Computed values

Task: estimate the DFT (r2SCAN) result for bcc Mo bicrystal with an asymmetric Σ17 61.9° boundary, (1 -5 5)/(-7 -1 1), containing interstitial O (MLFF-screened site, rank 26 out of 60 counting from the most stable, areal solute concentration 0.71 atoms/nm²) (remark: not checked against measurements).
Answer: segregation energy, E_seg = E(segregated) − E(most stable site in bulk Mo) -1.80 eV